Task: estimate the hybrid DFT (HSE06) result for the (001) surface of IrGe4 (Ccce) (5.7 Å film).
Answer: density of states within about 0.2 eV of the Fermi level 0.348 states/eV per atom

Q: What does hybrid DFT (HSE06) give for the SrLaGe₄(100) surface (I4̄m2, no. 119) (4.5 Å thick film)?
A: The density of states within about 0.2 eV of the Fermi level is 0.462 states/eV per atom.